Simulation summary

* ZrIrSi (P-62m): DFT-HSE06 N(E) within ~0.2 eV of EF 0.133 states/eV per atom
* V2GaB (P63/mmc), lattice parameters set to V2GaC values: DFT (LDA) N(E) within ~0.2 eV of EF 0.332 states/eV per atom
* Pt2NiSi3 (R3m): DFT (LDA) N(E) within ~0.2 eV of EF 0.391 states/eV per atom
* Cu4AuIn (C2/m): DFT-PBEsol N(E) within ~0.2 eV of EF 0.300 states/eV per atom
* La4Pb2O (I4/mmm), lattice parameters set to La4Sn2O values: BEEF-vdW (remark: doubtful: the average over energy may be far from the value at the Fermi level itself, and can even change the other way) N(E) within ~0.2 eV of EF 1.284 states/eV per atom
* IrPt (I41/amd): r2SCAN-L N(E) within ~0.2 eV of EF 1.249 states/eV per atom, Fermi-surface average of vF 4.165 10⁵ m/s
* CuAlOSe (P4/nmm): TPSS N(E) within ~0.2 eV of EF 0.227 states/eV per atom
* SrHg2Ga2 (P4/nmm), under biaxial strain of +2% in the (110) plane, other dimensions fixed: BEEF-vdW (remark: doubtful) N(E) within ~0.2 eV of EF 0.376 states/eV per atom
* Pt5AgSe (P4/mmm): DFT-r2SCAN N(E) within ~0.2 eV of EF 0.520 states/eV per atom
* Ni3Sn4 (C2/m), uniaxial ε_[100] = -3.6%, ε⊥ = 0: r2SCAN+rVV10 (remark: doubtful: the average over energy may be far from the value at the Fermi level itself, and can even change the other way) N(E) within ~0.2 eV of EF 0.376 states/eV per atom
* epsilon-Ti2N, (100) biaxial strain, ε = +2.4%: DFT (LDA) N(E) within ~0.2 eV of EF 0.525 states/eV per atom, total energy per atom referenced to zero strain 16.16 meV per atom, average in-plane normal stress (+ tensile, − compressive) 8.861 GPa
* La2YSbP (Pmc21): AM05 N(E) within ~0.2 eV of EF 0.914 states/eV per atom
* TaPtS4 (P2/m), lattice parameters set to TaPtSe4 values: rev-vdW-DF2 N(E) within ~0.2 eV of EF 0.543 states/eV per atom
* Cd6InSb (I4/mmm), lattice parameters set to Au6InSb values: DFT-r2SCAN (remark: doubtful) N(E) within ~0.2 eV of EF 0.390 states/eV per atom
* La2FeHgO6 (R-3): MGGAC N(E) within ~0.2 eV of EF 0.144 states/eV per atom, DOS spin polarization near EF 100 %, max. atomic spin moment ms 3.654 Bohr magnetons
* WMo6 (C2/m): SG4 N(E) within ~0.2 eV of EF 0.615 states/eV per atom
* TaMo2Se6 (Cm), (001) biaxial strain, ε = -0.8%: rev-vdW-DF2 N(E) within ~0.2 eV of EF 0.434 states/eV per atom, total energy per atom referenced to zero strain 1.803 meV per atom, average in-plane normal stress (+ tensile, − compressive) -1.645 GPa
* Co3Ru2Si5 (C2/m): DFT-r2SCAN N(E) within ~0.2 eV of EF 0.271 states/eV per atom
* YPd2Al (P63/mmc): MS-PBEl N(E) within ~0.2 eV of EF 0.575 states/eV per atom
* RuCu3Ga5 (I-4m2): rMS-RPBEl N(E) within ~0.2 eV of EF 0.443 states/eV per atom
* Ag5Cu (P4/mmm): DFT-PBEsol N(E) within ~0.2 eV of EF 0.270 states/eV per atom, Voigt–Reuss–Hill shear modulus 29.74 GPa, Hill-averaged Young's modulus 82.60 GPa, stiffness matrix element C11 168.3 GPa, stiffness matrix element C12 85.86 GPa, stiffness matrix element C13 117.0 GPa
* CuBeSe2 (I-42d), +1% uniaxial strain along [110]: WC N(E) within ~0.2 eV of EF 0.676 states/eV per atom
* Mn2CoPt2Ni3 (Amm2): mBEEF N(E) within ~0.2 eV of EF 0.482 states/eV per atom, DOS spin polarization near EF -30.29 %, max. atomic spin moment ms 3.863 Bohr magnetons
* VCrP8 (C2): DFT-r2SCAN (remark: doubtful: a missing or small moment may come from starting with too little spin, or none) N(E) within ~0.2 eV of EF 0.336 states/eV per atom
* Mo2IrAg2Pt3 (Pmm2), on the lattice of Mo2IrCo2Pt3: DFT-HSE06 N(E) within ~0.2 eV of EF 0.623 states/eV per atom
* VRuNiSi3 (R3m): DFT-r2SCAN N(E) within ~0.2 eV of EF 0.519 states/eV per atom
* Ni5In3 (Cmmm): AM05 N(E) within ~0.2 eV of EF 0.592 states/eV per atom
* CoPtTi2Si4 (Pm): r2SCAN+rVV10 N(E) within ~0.2 eV of EF 0.535 states/eV per atom
* PbBiTe3 (P21/m): r2SCAN+rVV10 N(E) within ~0.2 eV of EF 0.386 states/eV per atom
* MoAg4 (I4/mmm), lattice parameters set to MoPt4 values: r2SCAN+SOC (remark: doubtful) N(E) within ~0.2 eV of EF 0.379 states/eV per atom
* Ir5Pd (P4/mmm): DFT-PBEsol N(E) within ~0.2 eV of EF 1.048 states/eV per atom, Voigt–Reuss–Hill shear modulus 193.8 GPa, Hill-averaged Young's modulus 489.9 GPa, stiffness matrix element C11 642.3 GPa, stiffness matrix element C12 178.0 GPa, stiffness matrix element C13 237.4 GPa
* Ba2AuIn7 (P-4m2): DFT-r2SCAN (remark: doubtful) N(E) within ~0.2 eV of EF 0.338 states/eV per atom